Simulation summary

ordered Hf₂.₅Ti₁.₅Zn (space group #38) by BEEF-vdW (remark: doubtful: it includes the strain energy of another functional's geometry) -> mixing enthalpy with respect to I4/mmm Ti₄Zn and I4/mmm Hf₄Zn 29.28 meV per atom